| formula | symmetry | system | method | remark | calculated bandgap energy [eV] |
|---|---|---|---|---|---|
| Hf4CoZn | P4/mmm | - | r2SCAN+rVV10 | - | 0.00 |
| Sr6RhSb2 | - | thin film exposing the (10-10) face, approximately 8 Å thick, indexed in the unit cell of the ordered structure | GGA-PBEsol | - | 0.00 |
| Sr2PtZn | Amm2 | (010) surface, 4.4 Å film | r²SCAN | - | 0.00 |
| HfTa2Zr3GaBi2 | Amm2 | - | DFT-LDA | - | 0.00 |
| Ti3V2C5 | C2/m | - | rMS-RPBEl | - | 0.00 |
| Pt5Ni4 | C2/m | - | PBEsol+DMFT | - | 0.00 |
| Ca2CuGe2 | C2/m | (010)-oriented surface, film 8.6 angstroms in thickness | DFT-LDA | - | 0.00 |
| MgAsSe3 | R-3 | - | HSE06+D3 | - | 2.48 |
| Mg3Y3Pt2Al | P-62m | (10-10)-oriented surface, film 12.9 angstroms in thickness | r2SCAN+SOC | - | 0.00 |
| Tl5BiTe4 | C2/m | - | HSE | - | 0.64 |
| Pb2CdSnTe4 | P4mm | (110) surface, 15.8 Å film | DFT-LDA | - | 0.00 |
| SrNiGe2 | Cmcm | (001)-oriented surface, film 6.3 angstroms in thickness | GGA-PBEsol | - | 0.00 |
| Ga3Al2As3Sb2 | Cm | - | HSE | - | 1.38 |
| RhPt8Pd2 | C2/m | (100)-oriented surface, film 20.3 angstroms in thickness | DFT-LDA | - | 0.00 |
| SrBe2N2 | I4/mcm | - | HSE | - | 3.06 |
| CoSn2 | I4/mcm | - | HSE | - | 0.00 |
| BaCa2Sn | Cmcm | (110) surface, 9.5 Å film | HSE | - | 0.00 |
| TiCoNi2Al2 | Cmmm | (010)-oriented surface, film 18.6 angstroms in thickness | HSE | - | 0.00 |
| SnGe2SeTe2 | Cm | (010)-oriented surface, film 8.3 angstroms in thickness | HSE | - | 0.69 |
| CrN2 | P-6m2 | (11-20)-oriented surface, film 9.4 angstroms in thickness | TM | doubtful | 0.00 |
| La2AsTe | P4/mmm | (110)-oriented surface, film 15.6 angstroms in thickness | AM05 | - | 0.00 |
| RhCo6Pt | P4/mmm | - | r²SCAN | - | 0.00 |
| chalcopyrite MgGeAs2 | - | - | LC-ωPBE | - | 5.84 |
| CrMn3Te8 | R-3m | free-standing 2D crystal, 2L | HSE03 | - | 0.00 |